Ta3Nb4W4 (C2/m, No. 12) was studied in DFT (r2SCAN), where its DOS(EF) equals 0.90 per eV per atom.